First-principles data

Calculations on K3Na3MgCl8 (space group R-3m) with r2SCAN with spin–orbit coupling yield a valence-band spin splitting of 0.00 meV, a valence-band spin-splitting coefficient α of 0.00 eV Å, a spin splitting of the conduction band of 0.00 meV and a conduction band spin splitting parameter αc of 0.00 eV Å. With r2SCAN with spin–orbit coupling, we obtain for MgBr2·H2O (space group Pnma) a valence-band spin splitting of 0.00 meV, a valence-band spin-splitting coefficient α of 0.00 eV Å, a spin splitting of the conduction band of 0.00 meV and a conduction band spin splitting parameter αc of 0.00 eV Å. With r2SCAN with spin–orbit coupling, we obtain for HgGeWO6 (space group P312) a valence-band spin splitting of 24 meV and a spin splitting of the conduction band of 180 meV. Calculations on lanthanum indium selenide (LaIn3Se6) (space group P2_1/m, No. 11) with r2SCAN with spin–orbit coupling yield a valence-band spin splitting of 0.00 meV, a valence-band spin-splitting coefficient α of 0.00 eV Å, a spin splitting of the conduction band of 0.00 meV and a conduction band spin splitting parameter αc of 0.00 eV Å. With r2SCAN with spin–orbit coupling, we obtain for cesium cadmium hafnium fluoride (CsCdHfF7) (space group Cmcm, No. 63) a valence-band spin splitting of 0.00 meV, a valence-band spin-splitting coefficient α of 0.00 eV Å, a spin splitting of the conduction band of 0.00 meV and a conduction band spin splitting parameter αc of 0.00 eV Å. With r2SCAN with spin–orbit coupling, we obtain for strontium calcium titanium oxide (SrCaTiO4) (space group I4mm, No. 107) a valence-band spin splitting of 0.00 meV and a spin splitting of the conduction band of 0.00 meV. Calculations on C6H4N4O3Zn (space group P2_1/c, No. 14) with r2SCAN with spin–orbit coupling yield a valence-band spin splitting of 0.00 meV, a valence-band spin-splitting coefficient α of 0.00 eV Å, a spin splitting of the conduction band of 0.00 meV and a conduction band spin splitting parameter αc of 0.00 eV Å. Calculations on zinc scandium indium selenide (ZnScInSe3) (space group Cmcm, No. 63) with r2SCAN with spin–orbit coupling yield a valence-band spin splitting of 0.00 meV, a valence-band spin-splitting coefficient α of 0.00 eV Å, a spin splitting of the conduction band of 0.00 meV and a conduction band spin splitting parameter αc of 0.00 eV Å. With r2SCAN with spin–orbit coupling, we obtain for Rb3H3As2O8 (space group P1) a valence-band spin splitting of 0.00 meV and a spin splitting of the conduction band of 0.00 meV. Calculations on barium strontium antimonide (Ba2Sr2Sb3) (space group C2/m, No. 12) with r2SCAN with spin–orbit coupling yield a valence-band spin splitting of 0.00 meV, a valence-band spin-splitting coefficient α of 0.00 eV Å, a spin splitting of the conduction band of 0.00 meV and a conduction band spin splitting parameter αc of 0.00 eV Å. Calculations on Fr2NaBiI6 (space group Fm-3m) with r2SCAN with spin–orbit coupling yield a valence-band spin splitting of 0.00 meV, a valence-band spin-splitting coefficient α of 0.00 eV Å, a spin splitting of the conduction band of 0.00 meV and a conduction band spin splitting parameter αc of 0.00 eV Å. With r2SCAN with spin–orbit coupling, we obtain for cesium sodium silver hydride (CsNaAgH3) (space group P2_1/m, No. 11) a valence-band spin splitting of 0.00 meV, a valence-band spin-splitting coefficient α of 0.00 eV Å, a spin splitting of the conduction band of 0.00 meV and a conduction band spin splitting parameter αc of 0.00 eV Å.